| formula | symmetry | system | functional | remark | isotropic ²⁹Si hyperfine coupling a [MHz] | axial ²⁹Si hyperfine coupling b (A∥ = a + 2b) [MHz] |
|---|---|---|---|---|---|---|
| elemental silicon-I | - | Ni$_{Si}$, charge +1, spin 1/2, about C3v symmetry, nucleus: Si with 4 Si at 2.36 Å, 7.64 Å from the atom with the most spin, mean of 3 alike | PBEsol on HSE06 geometries | sensitive to the k-mesh; the isotropic part lacks core polarization | -3.83 | -1.35 |
| 3C-carborundum | F$\bar{4}$3m | Si$_{i}$, 3C polytype, charge +1, spin 1/2, about Cs symmetry, nucleus: Si with 3 C at 1.75 to 1.95 Å and 4 Si at 2.14 to 2.48 Å, part of the defect and with the most spin | DD-PBE0 on HSE06 geometries | this charge is never the stable one; the state is in doubt; the isotropic part lacks core polarization | -546 | -45.6 |